Calculated properties

| formula | symmetry | theory | formation energy from the elements [eV per atom] |
|---|---|---|---|
| TiPd<sub>2</sub>Pt<sub>3</sub> | Cmmm, No. 65 | DFT-r2SCAN | -0.63 |
| τ-boride Hf<sub>2</sub>Ni<sub>21</sub>B<sub>6</sub> | - | DFT-r2SCAN | -0.38 |
| Zr<sub>4</sub>AuZn<sub>3</sub> | Pmm2, No. 25 | DFT-r2SCAN | -0.34 |
| SrPdPtGa<sub>2</sub> | P4/nmm, No. 129 | DFT-r2SCAN | -0.87 |
| Sc<sub>2</sub>Pd<sub>3</sub>Al<sub>9</sub> | C2/c, No. 15 | DFT-r2SCAN | -0.68 |
| SrInGe | Pnma, No. 62 | DFT-r2SCAN | -0.56 |
| Cs<sub>2</sub>Sn<sub>2</sub>SeS<sub>2</sub> | C2/m, No. 12 | r²SCAN+rVV10 | -0.94 |
| LiCrBO3 | P-1 | r²SCAN+U | -2.31 |
| C<sub>15</sub>H<sub>10</sub>ClFO<sub>2</sub>S | P-1, No. 2 | r²SCAN+rVV10 | -0.16 |
| Ca<sub>6</sub>As<sub>2</sub>PI<sub>3</sub> | C2/m, No. 12 | r²SCAN+rVV10 | -1.65 |
| LiGe<sub>3</sub>SbTe<sub>5</sub> | R3m, No. 160 | r²SCAN+rVV10 | -0.22 |
| NaHg(SO<sub>4</sub>)F | C2/c, No. 15 | DFT-r2SCAN | -1.56 |
| Pt<sub>2</sub>AgSn | Fm-3m, No. 225 | DFT-r2SCAN | -0.23 |
| LaAgZn<sub>2</sub> | Pnma, No. 62 | DFT-r2SCAN | -0.34 |
| RbKUO4 | I4mm | DFT-r2SCAN | -2.84 |
| LiVPO<sub>4</sub> | Cmcm, No. 63 | r²SCAN+U | -2.55 |
| Mg<sub>2</sub>ZrZn | P4mm, No. 99 | DFT-r2SCAN | -0.12 |
| TaFeB<sub>4</sub> | P6/mmm, No. 191 | DFT-r2SCAN | -0.36 |
| Cr<sub>4</sub>OF<sub>11</sub> | C2, No. 5 | r²SCAN+U | -2.89 |
| C<sub>10</sub>H<sub>16</sub>MgO<sub>14</sub> | P2/m, No. 10 | r²SCAN+rVV10 | -0.97 |
| Fe<sub>3</sub>RhSb<sub>8</sub> | P2/m, No. 10 | DFT-r2SCAN | -0.06 |
| Nb<sub>3</sub>O<sub>7</sub>F | Pnma, No. 62 | DFT-r2SCAN | -2.94 |
| LaNiAuGa<sub>2</sub> | P4/nmm, No. 129 | DFT-r2SCAN | -0.66 |
| Sc<sub>2</sub>Te<sub>2</sub>S<sub>2</sub>O<sub>13</sub> | P-1, No. 2 | DFT-r2SCAN | -2.03 |